## diamond cubic Si in Fd-3m, Pt on Si's site, net spin 1 μB at charge +1 and 0 μB at charge 0
HSE06 results
remark: the spin is unsure; the carrier changes its orbital on the way; from an extrapolated curve; such barriers missed their lab check, and real ones can be far lower
classical capture barrier from the configuration-coordinate curves (hole capture at charge 0): 0.07 eV

## gas-phase DI process e⁻ + Bi(SiH3)3 → 2e⁻ + Bi(SiH3)2⁺ + SiH3
B2GP-PLYP-D3(BJ)//ωB97X-D3(BJ) results
remark: not checked against measurements
thermochemical threshold energy at 0 K: 9.75 eV

## polar orthorhombic Hf0.5Zr0.5O2 (S.G. 29, Pca21), 1.56% O site vacancies, uncompensated, coherently strained (001) film, +2% biaxial, disorder represented by one Hf16Zr16O63 quasirandom cell, single ferroelectric domain, 1-axis long, 3-axis parallel to the fluorite-referenced polarization
r2SCAN+rVV10 results
remark: not checked against measurements
elastic constant C11: 278 GPa
elastic constant C22: 369 GPa
elastic constant C33: 337 GPa
elastic constant C23: 106 GPa
elastic constant C13: 74 GPa
elastic constant C12: 87 GPa

## clean Si(001)-(2×1) with a top layer of Ge, reaction Ga (second layer) + Ge (top layer) → Ga (top layer) + Ge (second layer) (direct exchange between the top two layers; the two bonded atoms swap places directly, with no adatom or vacancy to help), 2.36 nm² slab cell
r2SCAN+rVV10 results
zero-point correction to the activation barrier (from an intermediate): -0.03 eV
zero-point correction to the reaction energy: -0.01 eV

## vapor-phase oxidative addition (OA) step IrCl(CO)3 + H2O → IrH(OH)Cl(CO)3
transition-state theory with Eckart tunneling on PBE0-D3(BJ)//ωB97X-D3(BJ) results
remark: the same calculation in ωB97M-V missed its lab check on rates; may be far slower at low pressure
log10 of the rate constant in cm³ molecule⁻¹ s⁻¹ (100 °C, high-pressure limit): -38.2
log10 of the rate constant in cm³ molecule⁻¹ s⁻¹ (200 °C, high-pressure limit): -33.0
log10 of the rate constant in cm³ molecule⁻¹ s⁻¹ (300 °C, high-pressure limit): -29.6
log10 of the rate constant in cm³ molecule⁻¹ s⁻¹ (400 °C, high-pressure limit): -27.1

## α-alumina in R-3c, O_i, charge -1, spin 1/2, about C2 symmetry, nucleus: O with 3 Al at 1.84 to 1.99 Å and 1 O at 1.86 Å, part of the defect and with the most spin, mean of 2 alike
HSE06 results
remark: this charge is never the stable one
net p spin on the atom (in its PAW sphere): 0.416 electrons

## Mg at the Σ7 STGB (boundary plane (21-30), tilt axis [0001]) in hcp Ru, taking the place of ruthenium atoms, 3.28 solute atoms per square nanometre
PBEsol + Landauer transport results
remark: the same calculation in r2SCAN missed its lab check on pure metals' clean boundaries; may not be converged
specific resistance added to the clean boundary's: 0.259 fΩ m²
specific resistance: 0.839 fΩ m²
mean electron reflection probability: 55.0 %
Landauer conductance per area: 0.6557 ×10¹⁵ S/m²

## Sn2La in Cmmm, relaxed using the r2SCAN functional, a the shortest axis and b the longest
HSE06 results
product ρλ of resistivity and mean free path (constant mean free path, along a): 15.8 ×10⁻¹⁶ Ω m²
product ρλ of resistivity and mean free path (constant mean free path, along b): 28.4 ×10⁻¹⁶ Ω m²
product ρλ of resistivity and mean free path (constant mean free path, along c): 20.0 ×10⁻¹⁶ Ω m²
product ρλ of resistivity and mean free path (constant mean free path, from the conductivity's mean over directions): 20.2 ×10⁻¹⁶ Ω m²

## yttrium–silver neutral-atom pair in isolation, ΔE = E_pair − ΣE_atom, lowest electronic state identified
scalar-relativistic PBE0 results
remark: not checked against measurements
interaction energy (0.7 Å apart): 910.7 eV
interaction energy (0.8 Å apart): 545.1 eV
interaction energy (0.9 Å apart): 326.8 eV
interaction energy (1 Å apart): 200.7 eV
interaction energy (1.1 Å apart): 126.5 eV
interaction energy (1.2 Å apart): 81.33 eV

## *CCHCHCHCCH2CH2CO + *O → *CCHCHCHCCHCH2CO + *OH on Rh(111)
optB88-vdW//rev-vdW-DF2 results
remark: the same calculation in rev-vdW-DF2 missed its lab check
activation barrier from the separately adsorbed reactants: 1.26 eV

## the reaction C2H5* → CH3CH* + H* on Ru/Si-terminated CsCl-type RuSi(110)
harmonic transition-state theory on RPBE//rev-vdW-DF2 results
log10 of the forward rate constant in s⁻¹ (200 °C): 2.5
log10 of the forward rate constant in s⁻¹ (300 °C): 4.2
log10 of the forward rate constant in s⁻¹ (400 °C): 5.4
log10 of the backward rate constant in s⁻¹ (300 °C, per site at unit coverages): 10.1

## Hf2Ge in I4/mcm, r2SCAN-relaxed structure
PBEsol + Boltzmann transport with a constant mean free path results
remark: not checked against measurements
transverse orbital magnetoresistance Δρ/ρ (averaged over three axes, with field times mean free path at 100 T nm): 2.4 %
transverse orbital magnetoresistance Δρ/ρ (averaged over three axes, with field times mean free path at 1000 T nm): 58 %
longitudinal orbital magnetoresistance Δρ/ρ (averaged over three axes, with field times mean free path at 100 T nm): 0.88 %
longitudinal orbital magnetoresistance Δρ/ρ (averaged over three axes, with field times mean free path at 1000 T nm): 13 %

## OH-terminated amorphous HfO2 (6.7 OH nm⁻²), reaction O-H* + HfCpCl3 → O-HfCl3* + CpH (HfCpCl3 = trichloro(cyclopentadienyl)hafnium) at a full inhibitor layer of (dimethylamino)trimethylsilane (bound by SiMe3(NMe2) + H* → SiC3H9* + C2H7N; 2.5 per nm²), lateral cell area: 1.19 nm²
optB88-vdW//r2SCAN+rVV10 results
remark: not checked against measurements; one patch of a glass that a learned potential made
transition-state energy (relative to the separated reactants): 0.80 eV
activation barrier (from the adsorbed state): 1.73 eV
shift of the transition-state energy by the inhibitor (inhibited less uninhibited surface, each at its best site): 1.97 eV
reaction energy (from the separated reactants to the adsorbed products): -0.45 eV
reaction energy (from the separated reactants to the separated products): -0.40 eV

## amorphous gallium-zinc oxide (1:1 Ga:Zn), Zn atom (bonded to 5 O at 1.90 to 2.37 Å), quenched sample no. 1, free of defects
r2SCAN with semicore states results
remark: such values missed their lab check; a learned potential made the glass
quadrupole coupling C_Q of ⁶⁷Zn: -26.6 MHz

## amorphous InGaZnO4 of low density (5.24 g/cm³), 96 O atoms, defect-free, quenched sample 5
HSE06 on r2SCAN geometries results
remark: such values missed their lab check; a learned potential made the glass
mean size of the quadrupole coupling C_Q of ¹⁷O (over all): 4.20 MHz
mean size of the quadrupole coupling C_Q of ¹⁷O (over the 62 bonded to 3 metals): 4.99 MHz
mean size of the quadrupole coupling C_Q of ¹⁷O (over the 33 bonded to 4 metals): 2.68 MHz

## Ni/Si-terminated NiSi(111) with adsorbed cyclo-C(C)CCHCHCH
rev-vdW-DF2 results
remark: the surface itself rearranges
shortest bond from adsorbate C to surface Si: 1.85 Å
shortest bond from adsorbate C to surface Ni: 2.07 Å
longest C-C bond length within the adsorbate: 1.50 Å
longest C-H bond length within the adsorbate: 1.10 Å